DFT results

[r²SCAN (VASP, on a learned potential's structure, coarse mesh)] Ru (20-23) GB with V_Ru (tight site): segregation energy per defect = -2.58 eV, boundary energy = 2.01 J/m²
[PET-MAD (a learned potential)] Σ11(113) grain boundary in copper, modeled in a 2-fold cell with sulfur replacing the host atom at the small-volume site: segregation energy per defect = 0.0428 eV, excess volume = 0.824 Å
[r²SCAN (VASP, on a learned potential's structure, coarse mesh)] Ru (10-11) GB decorated with S on the contracted substitutional site: segregation energy per defect = -1.19 eV
[PET-MAD (a learned potential)] a Σ11(332) grain boundary in Mo, second form, with S in hole 1: segregation energy per defect = -3.08 eV, boundary energy = 1.41 J/m², excess volume = 0.275 Å